PBE run on LaMnCo4 in Cmmm finished: volume = 15.2 A^3/atom
r²SCAN+rVV10 run on CaSb2F12 in R-3 finished: volume = 14.1 A^3/atom
PBE run on CaPtB in P213 finished: volume = 17.1 A^3/atom
r²SCAN+U+rVV10 run on Cs2LiMnCl6 in C2/m finished: volume = 26.5 A^3/atom